First-principles data

r2SCAN run on SrSiB2O6 (space group P212121) finished: magnetic moment per atom = 0.0 Bohr magnetons per atom
r²SCAN+rVV10 run on Cu2ZnAs2 (space group P3m1) finished: magnetic moment per atom = 0.0 Bohr magnetons per atom
r2SCAN run on NbLaO (space group P-1) finished: magnetic moment per atom = 0.0 Bohr magnetons per atom
r2SCAN run on Ir2SiO6 (space group P-421m) finished: magnetic moment per atom = 0.0 Bohr magnetons per atom
r2SCAN run on SrTiO5Te (space group P21) finished: magnetic moment per atom = 0.0 Bohr magnetons per atom
r²SCAN+rVV10 run on Sn2Ga2O5 (space group Pbcn) finished: magnetic moment per atom = 0.0 Bohr magnetons per atom
r2SCAN run on ZrNiAl-type SnPdLa finished: magnetic moment per atom = 0.0 Bohr magnetons per atom
r2SCAN run on Ba2Cs2OTe2 (space group I4/mmm) finished: magnetic moment per atom = 0.0 Bohr magnetons per atom
r2SCAN run on CaF2 (space group I41/amd) finished: magnetic moment per atom = 0.0 Bohr magnetons per atom
r²SCAN+U+rVV10 run on Mo2NiO7 (space group Pc) finished: magnetic moment per atom = 0.0 Bohr magnetons per atom
HSE06 run on LiMgAs (space group F-43m) finished: magnetic moment per atom = 0.0 Bohr magnetons per atom
r2SCAN run on AlNiCo3Si3 (space group Pm) (remark: the magnetic order is undecided) finished: magnetic moment per atom = 0.2 Bohr magnetons per atom
r2SCAN run on MoW2N5 (space group Cmcm) finished: magnetic moment per atom = 0.0 Bohr magnetons per atom
r²SCAN+U run on Zn2VO9P2 (space group I4cm) finished: magnetic moment per atom = 0.0 Bohr magnetons per atom
r²SCAN+rVV10 run on Sn3O5Te (space group P2/m) finished: magnetic moment per atom = 0.0 Bohr magnetons per atom
r²SCAN+rVV10 run on Sc2Co2Se5 (space group Cm) finished: magnetic moment per atom = 0.0 Bohr magnetons per atom
r2SCAN run on Al2MnGe2 (space group P-3m1) finished: magnetic moment per atom = 0.0 Bohr magnetons per atom
r2SCAN run on ordered BaGe0.5Si0.5P2 (space group P21/m) finished: magnetic moment per atom = 0.0 Bohr magnetons per atom
r²SCAN+rVV10 run on Zn3O5C (space group Pmn21) finished: magnetic moment per atom = 0.0 Bohr magnetons per atom
r2SCAN run on CaGe8 (space group P63mc) finished: magnetic moment per atom = 0.0 Bohr magnetons per atom
r2SCAN run on Be4IrHf (space group F-43m) finished: magnetic moment per atom = 0.0 Bohr magnetons per atom
r2SCAN run on AgRu3Fe3 (space group P3m1) finished: magnetic moment per atom = 0.0 Bohr magnetons per atom
r2SCAN run on BiAgF4 (space group I41/amd) finished: magnetic moment per atom = 0.0 Bohr magnetons per atom
r²SCAN+U run on BaNiInO4 (space group P31c) (remark: the magnetic order is undecided) finished: magnetic moment per atom = 0.1 Bohr magnetons per atom